Calculated properties

crystal; symmetry; case; theory; theoretical band gap [eV]
orthorhombic Br10 Cs1 P2 Rb3; Pmm2, orthorhombic; at 1 GPa; r2SCAN meta-GGA; 2.45